Computed values

Compound	System	Method	Remark	Energy of the parent bulk crystal relative to the bulk monoclinic (P21/c) phase [meV per cation]
a free-standing (001) film of 6 cation layers cut from polar orthorhombic (Pca21) HfO2	polar axis c, 1×2 cell, with 1 × (OH⁻ added on the positive face and H⁺ added on the negative face) per 52 Å² cell	HSE06 on r2SCAN+rVV10 geometries	not checked against measurements	72.4
free-standing (011) slab of polar orthorhombic (Pca21) Hf0.5Zr0.5O2 with 8 cation layers	polar axis c, Hf and Zr in alternate planes, with 2 × (F⁻ added on the positive face and O replaced by F on the negative face) per 37 Å² cell, faces named by its polarization as cut	HSE06 on r2SCAN+rVV10 geometries	not checked against measurements	66.5
free-standing (010) slab of polar orthorhombic (Pca21) ZrO2 with 4 cation layers	polar axis along c, 2 O per surface replaced by 2 F each, per 27 Å² cell	r2SCAN on r2SCAN+rVV10 geometries	not checked against measurements	50.0